Computed values

Q: What does HSE06 give for C13H18ClNO2 (space group #2)?
A: The theoretical Eg (direct) is 3.93 eV and the theoretical electronic band gap Eg with SOC included is 3.83 eV.

Task: estimate the r²SCAN+rVV10 result for C16H16O6 (space group P-1).
Answer: electron effective mass me* at 18° to [10−1] 2.5 m0, electron effective mass me* at 20° from a 6.7 m0 and effective electron mass at 15° to the b* axis 17 m0

Q: What does r²SCAN+rVV10 give for ThI2Cl2 (space group C2/m)?
A: The energy above the convex hull is 29 meV per atom, the cohesive energy of the solid is 4.35 eV per atom, the ρ_calc is 4.89 g/cm3 and the ΔEf with SOC is -1.962 eV per atom.

Task: estimate the r²SCAN result for Sc4MgO (space group #15).
Answer: elastic stiffness C44 43.8 GPa, elastic stiffness C55 38.8 GPa, elastic stiffness C66 29.9 GPa, elastic stiffness C15 -9.9 GPa, elastic stiffness C25 7.0 GPa and elastic stiffness C35 -7.7 GPa

Task: estimate the r²SCAN+rVV10 result for C4H16Cl4CuN2O2 (space group C2/c).
Answer: mean atomic volume 10.2 A^3/atom

Q: What does r²SCAN+rVV10 give for BaScSe2 (space group #166)?
A: The R(450 nm) is 16 %, the R(550 nm) is 9 %, the R(633 nm) is 6 % and the R(650 nm) is 6 %.

Task: estimate the r²SCAN result for Eu3Cu8Sn4 (space group #186).
Answer: 5d-projected electron count per Eu site in the occupied bands 1.8, centroid of the occupied Eu 5d PDOS (EF = 0) -2.81 eV, 4f-projected electron count per Eu site in the occupied bands 6.8, centroid of the occupied Eu 4f PDOS (EF = 0) -0.35 eV, 3d-projected electron count per Cu site in the occupied bands 9.8 and centroid of the occupied Cu 3d PDOS (EF = 0) -3.09 eV

Q: What does r²SCAN give for the 119Sn nuclear gamma resonance (NGR) spectrum of Ca3SnS4 (space group #123)?
A: The Sn isomer shift relative to CaSnO3 or SnO2 is 3.92 mm/s, the tin quadrupole splitting Δ is -0.48 mm/s, the EFG tensor eigenvalue Vzz for Sn is 5.80 ×10²¹ V/m² and the Sn quadrupolar asymmetry parameter ηQ is 0.00.

Task: estimate the r²SCAN result for Tb3Tl5 (space group Cmcm).
Answer: elastic stiffness C44 19.2 GPa, elastic stiffness C55 22.6 GPa and elastic stiffness C66 32.7 GPa

Q: What does r²SCAN give for Hf4C2SeS (space group #187)?
A: The spectral extent of optical hyperbolicity is 0.00 eV and the average interband ε₂ between 800 and 2500 nm is 31.

Q: What does r²SCAN+U give for Cu3ZnFe4O12 (space group #204)?
A: The ε″ (interband, 0.5 eV) is 14, the ε″ (interband, 0.75 eV) is 8.4, the ε″ (interband, 1 eV) is 12, the ε″ (interband, 1.25 eV) is 12, the ε″ (interband, 1.5 eV) is 7.5 and the ε″ (interband, 2 eV) is 6.3.

Task: estimate the r²SCAN result for HfNiRhAl (space group #216).
Answer: average Bader volume of Hf 12.4 Å³, average Bader volume of Ni 15.6 Å³, average Bader volume of Rh 22.6 Å³ and average Bader volume of Al 8.2 Å³

Task: estimate the r²SCAN result for copper (Cu).
Answer: ΔHf 0.00 eV per atom

Q: What does r²SCAN+rVV10 give for La3Si3Cl2 (space group C2/m)?
A: The ρλ along the worst axis is 332 ×10⁻¹⁶ Ω m².

Q: What does r²SCAN give for LaCr2Al20 (space group #227)?
A: The ε″ (interband, 3 eV) is 19 and the ε″ (interband, 5 eV) is 7.1.

Task: estimate the r²SCAN + spin-orbit coupling result for Na2BiAcF8 (space group #47).
Answer: valence-band spin splitting 0.00 meV, spin-splitting coefficient αVB 0.00 eV Å, CB spin splitting 0.00 meV and conduction-band spin-splitting coefficient α 0.00 eV Å